Calculated properties

formula  system  theory  remark  ¹⁷O quadrupole coupling constant (C_Q) [MHz]  asymmetry ηQ of the quadrupole coupling tensor
amorphous InGaZnO4 (cooled at 270 K/ps)  O atom (neighbours Ga at 1.89 Å (which has 4 O), Ga at 1.97 Å (4 O), In at 2.16 Å (4 O); 2.27 Å from the defect) at an O vacancy (charge +2; the missing O was bonded to 2 In and 1 Ga; nearest metals Ga at 2.1 Å, In at 2.4 Å, In at 2.8 Å, Ga at 3.5 Å and In at 3.8 Å)  HSE06 on r2SCAN geometries  such values missed their lab check; a learned potential made the glass; includes a lasting rearrangement of the glass  3.68  0.50